Calculated properties

According to PBEsol, an NbOI2-type monolayer of NbOClBr (Cl above, Br below) (in a form with the cell's two metals shifted opposite ways, on the polar form's lattice) (remark: not checked against measurements) has an energy relative to the polar phase of 6.8 meV per 8-atom cell.
According to LDA, an NbOI2-type monolayer of NbOCl2 (at -2% strain along the metal-oxygen chain axis with the other axis held, in a form with no polar shift, on the polar form's lattice) (remark: not checked against measurements; it has no polar well) has an energy relative to the polar phase of 0.0 meV per 8-atom cell.
At the LDA level, an NbOI2-type monolayer of TiOBr2 (in a form with the cell's two metals shifted opposite ways, on the polar form's lattice) (remark: not checked against measurements) shows an energy relative to the polar phase of 4.68 meV per 8-atom cell.
At the r²SCAN+rVV10 level, a single layer of NbOI2-type NbOI2 (at -2% strain along the halogen-bridged axis with the other axis held, in a form with the cell's two metals shifted opposite ways, on the polar form's lattice) (remark: not checked against measurements) shows an energy relative to the polar phase of 3.69 meV per 8-atom cell.
At the LDA level, the NbOI2-type HfOF2 monolayer (with the ferroelectric distortion removed, ferroelectric-phase lattice kept) (remark: not checked against measurements; it has no polar well) shows an energy relative to the polar phase of 0.0 meV per 8-atom cell.